Calculated properties

We ran DFT-r2SCAN on an In atom (bonded to 6 O at 2.07 to 2.52 Å) in amorphous In2O3 (defect-free, quenched sample 7) (remark: such values missed their lab check, which had only other elements; a learned potential made the glass; the sign means little, as η is near 1) and found that its quadrupole coupling C_Q of ¹¹⁵In is 273 MHz and its field-gradient asymmetry η is 0.99.
We ran a mean-field microkinetic model on rev-vdW-DF2 (worse than guessing on published processes) on iridium thermal ALD on the Ir(100) surface by alternating Ir(acac)(CO)2 and N2H4 pulses (doses: 10 Pa for 2 s then 100 Pa for 10 s, with 5 s purges, acac: acetylacetonate) (remark: this model missed its lab check; the model has no sink for the precursor's carbon, so any that stays limits growth; self-limited growth) and found that its net Ir growth per cycle (400 °C) is 2.0 atoms/nm².
We ran r2SCAN-D4//ωB97X-D3(BJ) on the pre-reaction complex of the gas-phase oxidative addition RuCl2(CO)2 + CH3CH2I → Ru(C2H5)Cl2I(CO)2 (singlet) (remark: not checked against measurements) and found that its enthalpy at 298 K relative to the separated reactants is -84.4 kJ/mol.
We ran r2SCAN+rVV10//rev-vdW-DF2 on the reaction Ti(N(CH3)2)3(Cp)* + H* → Ti(N(CH3)2)3* + CpH* on Si/Ti-terminated C54-TiSi2(131) (axes a < b < c) (remark: the same calculation in rev-vdW-DF2 missed its lab check; an adsorbate's ring lies on the surface, and has nearly left its metal; only an estimate, as no saddle converged) and found that its activation barrier from the separately adsorbed reactants is 0.35 eV.